Calculated properties

With DD-r2SCAN, we obtain for Al on Si's site next to Si on N's site in beta-Si3N4 (P63/m) (on the N site with 3 Si neighbours at a mean 1.74 Å, net spin 0 μB at charge 0 and 1 μB at charge -1, in a metastable form at charge 0) (remark: a lower electronic state was found; one charge is never the lowest (negative U); the pair isn't bound at some charges; such barriers missed their lab check, and real ones can be far lower) a classical barrier to electron trapping by the defect in charge state 0, from configuration-coordinate curves of 1.35 eV, a Marcus barrier for electron capture in charge state 0 of 0.91 eV and a Marcus barrier for hole capture in charge state -1 of 0.90 eV.
With HSE, we obtain for the Zn–Cr complex (Zn<sub>Si</sub>–Cr<sub>i</sub>) in Si (M<sub>tot</sub> = 4 μ_B at q = 0, M<sub>tot</sub> = 5 μ_B at q = -1) (remark: the carrier changes its orbital on the way; such barriers missed their lab check, and real ones can be far lower) a classical barrier to electron trapping by the defect in charge state 0, from configuration-coordinate curves of 0.09 eV, a Marcus barrier for electron capture in charge state 0 of 0.08 eV and a Marcus barrier for hole capture in charge state -1 of 1.79 eV.
With HSE, we obtain for Si on Ga's site next to a vacancy of In in InGaZnO4 (P2/m) (with its cations ordered, on the In site with 6 O neighbours at a mean 2.19 Å, net spin 1 μB at charge -1 and 0 μB at charge -2) (remark: such barriers missed their lab check, and real ones can be far lower) a classical barrier to electron trapping by the defect in charge state -1, from configuration-coordinate curves of 0.05 eV.
Calculations on Al on Ge's site next to S on Ge's site in diamond-cubic Ge (Fd-3m) (net spin 1 μB at charge 0 and 0 μB at charge -1) with HISS (remark: it has rearranged away from the named sites; one vibration describes it poorly; such barriers missed their lab check, and real ones can be far lower) yield a classical barrier to electron trapping by the defect in charge state 0, from configuration-coordinate curves of 0.04 eV, a Marcus barrier for electron capture in charge state 0 of 0.04 eV and a Marcus barrier for hole capture in charge state -1 of 0.07 eV.
With HSE, we obtain for Pt on Ti's site in rutile TiO2 (P42/mnm) (net spin 2 μB at charge +2 and 1 μB at charge +1) (remark: the spin is unsure; depends on the cell's size; from an extrapolated curve; such barriers missed their lab check, and real ones can be far lower) a classical barrier to electron trapping by the defect in charge state +2, from configuration-coordinate curves of 1.18 eV.
Calculations on a vacancy of Si next to interstitial O in zinc-blende SiGe (F-43m) (an ordered alloy, net spin 1 μB at charge -1 and 0 μB at charge -2) with DD-r2SCAN (remark: the same atoms are lower as another defect; such barriers missed their lab check, and real ones can be far lower) yield a classical barrier to electron trapping by the defect in charge state -1, from configuration-coordinate curves of 0.01 eV, a Marcus barrier for electron capture in charge state -1 of 0.01 eV and a Marcus barrier for hole capture in charge state -2 of 0.93 eV.
With DD-r2SCAN, we obtain for Re on Ti's site in tetragonal SrTiO3 (I4/mcm) (net spin 2 μB at charge +1 and 3 μB at charge 0) (remark: the carrier changes its orbital on the way; depends on the cell's size; may include a distortion of the host itself; such barriers missed their lab check, and real ones can be far lower) a classical barrier to electron trapping by the defect in charge state +1, from configuration-coordinate curves of 0.02 eV, a Marcus barrier for electron capture in charge state +1 of 0.02 eV and a Marcus barrier for hole capture in charge state 0 of 0.80 eV.
Calculations on the Al–Sn complex (Al<sub>Si</sub>–Sn<sub>Si</sub>) in quartz (SiO<sub>2</sub>) (P3<sub>2</sub>21) (M<sub>tot</sub> = 0 μ_B at q = -1, M<sub>tot</sub> = 1 μ_B at q = -2) with HSE (remark: the same atoms are lower as another defect; the pair isn't bound at some charges; the carrier changes its orbital on the way; from an extrapolated curve; such barriers missed their lab check, and real ones can be far lower) yield a classical barrier to electron trapping by the defect in charge state -1, from configuration-coordinate curves of 0.29 eV and a Marcus barrier for electron capture in charge state -1 of 0.28 eV.
With HISS, we obtain for an O vacancy defect in cubic Sc<sub>2</sub>O<sub>3</sub> (M<sub>tot</sub> = 0 μ_B at q = 0, M<sub>tot</sub> = 1 μ_B at q = -1) (remark: such barriers missed their lab check, and real ones can be far lower) a classical barrier to electron trapping by the defect in charge state 0, from configuration-coordinate curves of 0.04 eV and a Marcus barrier for electron capture in charge state 0 of 0.04 eV.
Calculations on Pd replacing Sn in cassiterite (SnO<sub>2</sub>) (M<sub>tot</sub> = 1 μ_B at q = +1, M<sub>tot</sub> = 0 μ_B at q = 0) with DD-r2SCAN (remark: the carrier changes its orbital on the way; such barriers missed their lab check, and real ones can be far lower) yield a classical barrier to electron trapping by the defect in charge state +1, from configuration-coordinate curves of 0.95 eV, a Marcus barrier for electron capture in charge state +1 of 1.10 eV and a Marcus barrier for hole capture in charge state 0 of 0.01 eV.
With HISS, we obtain for interstitial H in wurtzite BeO (P6<sub>3</sub>mc) (total magnetic moment 0 μB for q = +1 and 1 μB for q = 0, metastable configuration at q = +1) (remark: one charge is never the lowest (negative U); one vibration describes it poorly; the carrier changes its orbital on the way; from an extrapolated curve; such barriers missed their lab check, and real ones can be far lower) a classical barrier to electron trapping by the defect in charge state +1, from configuration-coordinate curves of 0.01 eV.
With DD-r2SCAN, we obtain for a hafnium–oxygen divacancy (Vac<sub>Hf</sub>–Vac<sub>O</sub>) in monoclinic HfO<sub>2</sub> (P2<sub>1</sub>/c) (at the O site with 3 Hf neighbors (average distance 2.08 Å), spin moment 0 μB in the 0 charge state and 1 μB in the -1 charge state, with the 0 charge state in a metastable structure) (remark: a lower electronic state was found; one charge is never the lowest (negative U); the carrier changes its orbital on the way; one vibration describes it poorly; the host also self-traps holes; such barriers missed their lab check, and real ones can be far lower) a classical thermal barrier for hole capture from the 1D configuration-coordinate model, starting charge state -1 of 0.51 eV and a Marcus barrier for hole capture in charge state -1 of 0.18 eV.
With r²SCAN, we obtain for the Mg–vacancy pair (Mg<sub>C</sub>–Vac<sub>C</sub>) in C (Fd-3m) (M<sub>tot</sub> = 1 μ_B at q = +1, M<sub>tot</sub> = 0 μ_B at q = 0) (remark: the spin is unsure; may be a broken-symmetry spin state; such barriers missed their lab check, and real ones can be far lower) a classical thermal barrier for hole capture from the 1D configuration-coordinate model, starting charge state 0 of 0.00 eV and a Marcus barrier for hole capture in charge state 0 of 0.00 eV.
With DD-r2SCAN, we obtain for an O antisite on the N site in Si<sub>2</sub>N<sub>2</sub>O (Cmc2<sub>1</sub>) (total magnetic moment 0 μB for q = -1 and 1 μB for q = -2, metastable configuration at q = -1) (remark: one charge is never the lowest (negative U); such barriers missed their lab check, and real ones can be far lower) a classical barrier to electron trapping by the defect in charge state -1, from configuration-coordinate curves of 0.17 eV.
With r²SCAN, we obtain for Pd replacing Zr in monoclinic ZrO<sub>2</sub> (total magnetic moment 1 μB for q = -1 and 0 μB for q = -2, metastable configuration at q = -2) (remark: a lower electronic state was found; the host also self-traps holes; such barriers missed their lab check, and real ones can be far lower) a classical thermal barrier for hole capture from the 1D configuration-coordinate model, starting charge state -2 of 0.93 eV and a Marcus barrier for hole capture in charge state -2 of 0.86 eV.
Calculations on Sr replacing Hf in HfZrO<sub>4</sub> (hafnium zirconium oxide) (Pc) (M<sub>tot</sub> = 1 μ_B at q = -1, M<sub>tot</sub> = 0 μ_B at q = -2) with HISS (remark: one charge is never the lowest (negative U); the host also self-traps holes; such barriers missed their lab check, and real ones can be far lower) yield a classical thermal barrier for hole capture from the 1D configuration-coordinate model, starting charge state -2 of 0.00 eV and a Marcus barrier for hole capture in charge state -2 of 0.00 eV.
With r²SCAN, we obtain for the O–vacancy complex (O<sub>N</sub>–Vac<sub>Ga</sub>) in GaN (gallium nitride) (M<sub>tot</sub> = 1 μ_B at q = -1, M<sub>tot</sub> = 0 μ_B at q = -2) (remark: such barriers missed their lab check, and real ones can be far lower) a classical barrier to electron trapping by the defect in charge state -1, from configuration-coordinate curves of 0.10 eV and a Marcus barrier for electron capture in charge state -1 of 0.20 eV.
Calculations on Au replacing Ga in GaAs (gallium arsenide) (M<sub>tot</sub> = 3 μ_B at q = +1, M<sub>tot</sub> = 2 μ_B at q = 0) with HSE (remark: the spin is unsure; one charge would lose its carrier to a band; such barriers missed their lab check, and real ones can be far lower) yield a classical thermal barrier for hole capture from the 1D configuration-coordinate model, starting charge state 0 of 0.05 eV and a Marcus barrier for hole capture in charge state 0 of 0.05 eV.
With HISS, we obtain for Hf on Ga's site in zinc-blende GaP (F-43m) (net spin 1 μB at charge 0 and 2 μB at charge -1) (remark: such barriers missed their lab check, and real ones can be far lower) a classical barrier to electron trapping by the defect in charge state 0, from configuration-coordinate curves of 0.01 eV and a Marcus barrier for electron capture in charge state 0 of 0.01 eV.
Calculations on Sb replacing Y in cubic Y<sub>2</sub>O<sub>3</sub> (at the Y site with 6 O neighbors (average distance 2.28 Å), spin moment 0 μB in the 0 charge state and 1 μB in the -1 charge state, with the -1 charge state in a metastable structure) with r²SCAN (remark: one charge is never the lowest (negative U); from an extrapolated curve; such barriers missed their lab check, and real ones can be far lower) yield a classical barrier to electron trapping by the defect in charge state 0, from configuration-coordinate curves of 0.21 eV and a Marcus barrier for electron capture in charge state 0 of 0.18 eV.
Calculations on W replacing Si in 3C-SiC (M<sub>tot</sub> = 1 μ_B at q = +1, M<sub>tot</sub> = 2 μ_B at q = 0) with HSE (remark: from an extrapolated curve; such barriers missed their lab check, and real ones can be far lower) yield a classical thermal barrier for hole capture from the 1D configuration-coordinate model, starting charge state 0 of 1.66 eV.
With r²SCAN, we obtain for Te replacing O in α-Al<sub>2</sub>O<sub>3</sub> (R-3c) (M<sub>tot</sub> = 0 μ_B at q = +6, M<sub>tot</sub> = 1 μ_B at q = +5) (remark: it has rearranged away from the named sites; the same atoms are lower as another defect; an unsure charge correction; such barriers missed their lab check, and real ones can be far lower) a classical thermal barrier for hole capture from the 1D configuration-coordinate model, starting charge state +5 of 0.15 eV and a Marcus barrier for hole capture in charge state +5 of 0.17 eV.
Calculations on Mn on B's site in BN (F-43m) (net spin 3 μB at charge +1 and 4 μB at charge 0, in a metastable form at charge +1) with r²SCAN (remark: a lower electronic state was found; from an extrapolated curve; such barriers missed their lab check, and real ones can be far lower) yield a classical thermal barrier for hole capture from the 1D configuration-coordinate model, starting charge state 0 of 0.42 eV.
Calculations on P replacing S in zinc-blende ZnS (M<sub>tot</sub> = 0 μ_B at q = +1, M<sub>tot</sub> = 1 μ_B at q = 0) with r²SCAN (remark: the spin is unsure; one charge would lose its carrier to a band; one vibration describes it poorly; such barriers missed their lab check, and real ones can be far lower) yield a classical barrier to electron trapping by the defect in charge state +1, from configuration-coordinate curves of 0.00 eV.
Calculations on the Mg–vacancy complex (Mg<sub>Ga</sub>–Vac<sub>Ga</sub>) in β-Ga<sub>2</sub>O<sub>3</sub> (at Ga sites with 4 O neighbors (average 1.84 Å) and 4 O neighbors (average 1.84 Å), spin moment 2 μB in the +2 charge state and 1 μB in the +1 charge state) with HISS (remark: the same atoms are lower as another defect; from an extrapolated curve; such barriers missed their lab check, and real ones can be far lower) yield a classical barrier to electron trapping by the defect in charge state +2, from configuration-coordinate curves of 1.14 eV.
Calculations on Pd on In's site in bixbyite In2O3 (Ia-3) (on the In site with 6 O neighbours at a mean 2.18 Å, net spin 0 μB at charge +1 and 1 μB at charge 0) with HISS (remark: the carrier changes its orbital on the way; from an extrapolated curve; such barriers missed their lab check, and real ones can be far lower) yield a classical barrier to electron trapping by the defect in charge state +1, from configuration-coordinate curves of 0.02 eV.
With DD-r2SCAN, we obtain for Ni replacing In in InP (indium phosphide) (M<sub>tot</sub> = 3 μ_B at q = 0, M<sub>tot</sub> = 2 μ_B at q = -1) (remark: from an extrapolated curve; such barriers missed their lab check, and real ones can be far lower) a classical barrier to electron trapping by the defect in charge state 0, from configuration-coordinate curves of 1.16 eV and a classical thermal barrier for hole capture from the 1D configuration-coordinate model, starting charge state -1 of 0.06 eV.
Calculations on vanadium replacing La in A-type La<sub>2</sub>O<sub>3</sub> (M<sub>tot</sub> = 0 μ_B at q = +2, M<sub>tot</sub> = 1 μ_B at q = +1) with DD-r2SCAN (remark: the host also self-traps holes; such barriers missed their lab check, and real ones can be far lower) yield a classical thermal barrier for hole capture from the 1D configuration-coordinate model, starting charge state +1 of 0.37 eV and a Marcus barrier for hole capture in charge state +1 of 0.31 eV.
With HSE, we obtain for Co replacing Mg in MgO (magnesium oxide) (total magnetic moment 2 μB for q = +1 and 3 μB for q = 0, metastable configuration at q = +1) (remark: a lower electronic state was found; from an extrapolated curve; such barriers missed their lab check, and real ones can be far lower) a classical thermal barrier for hole capture from the 1D configuration-coordinate model, starting charge state 0 of 0.00 eV.
Calculations on a vacancy of Cd in zinc-blende CdTe (F-43m) (net spin 0 μB at charge 0 and 1 μB at charge -1) with HISS (remark: one charge is never the lowest (negative U); one vibration describes it poorly; such barriers missed their lab check, and real ones can be far lower) yield a classical barrier to electron trapping by the defect in charge state 0, from configuration-coordinate curves of 0.10 eV.